- MgTe (space group P4/nmm): r2SCAN+rVV10 ΔHf -0.93 eV/atom; vs measured: MgTe (phase not stated): formation enthalpy = -209.3 kJ/mol (298.15 K)
- CdFeO3 (space group Pnma): r2SCAN ΔHf -1.34 eV/atom